DFT results

Sr(IO3)2 (Pa-3), (111) surface, against: SiC; band alignment (HSE06, as a correction to r²SCAN) (remark: about 2.1 eV less on a face of like energy); valence-band discontinuity ΔEv seen by holes from cubic SiC (HSE06 hybrid functional) 0.79 eV; HSE06 barrier height min(Φe, Φh) from SiC (cubic) 0.79 eV
ScHfTaO6 (010) surface (Pbcn, No. 60), against: SiC; band alignment (HSE06, as a correction to r²SCAN) (remark: from the mean of two faces 0.5 eV apart; about 0.9 eV more on a face of like energy); valence-band discontinuity ΔEv seen by holes from cubic SiC (HSE06 hybrid functional) 1.45 eV